| compound | space group | case | theory | lattice parameter a [Å] | cell length b [Å] | c [Å] | ρ_calc [g/cm^3] | average nearest-neighbor distance [Å] | shortest P–neighbor distance in the first coordination shell [Å] |
|---|---|---|---|---|---|---|---|---|---|
| Co2NiSi3P6 | C2 | at 8 GPa | r2SCAN | 11.70 | 4.820 | 7.218 | 3.976 | 2.141 | 2.109 |